* palladium diphosphide in C2/c, C replacing P: r2SCAN with HSE06 band edges (0/-1) CTL above the VBM 0.02 eV, (0/-1) CTL below the CBM 0.98 eV